{"compound": "amorphous GeSe2", "system": "one NH3 molecule", "method": "r²SCAN on r²SCAN+rVV10 geometries", "remark": "not checked against measurements; a learned potential made the glass; in some cells a lower path may be missing, or the top is approximate, as no saddle converged, or one of the path's saddles is unconfirmed, so the barrier may be too low", "overall permeation barrier along the optimal minimum-energy path (MEP) through the glass, referenced to the isolated gas species (5-cell median) [eV]": 0.47}
{"compound": "glassy Na2Si2O5", "system": "one N2 molecule, at one cell's bottleneck, in a ring of 4 Na, 3 Si and 7 O atoms, centred 1.28 Å from the nearest atom of the undisturbed glass, closest contact N to Na 2.48 Å", "method": "PBE0-D3(BJ) on r²SCAN+rVV10 geometries", "remark": "not checked against measurements; a learned potential made the glass; bonds of the glass change; a lower path may be missing", "activation energy for permeation, from the gas phase to the top of the easiest path through the glass [eV]": 1.54, "migration energy Em (deepest site to the peak of the lowest-barrier path across the glass) [eV]": 1.53}